Computed values

NiAl(110) (clean surface), surface Ni atom (bonded to 6 Al and 4 Ni, and to Ta of the adsorbate; 0.1 Å below the adsorbate-free surface's top heavy atom) beside intact adsorbed TaCl5, coverage 1.08 × 10¹⁴ cm⁻² | r2SCAN+rVV10 | minimum bond distance r_min(Ni–Al): 2.44 Å | max. Ni-Al bond distance: 2.50 Å | shortest Ni–Ni bond: 2.79 Å | longest Ni-Ni bond distance: 2.91 Å | substrate–adsorbate bond distance d(Ni–Ta): 2.41 Å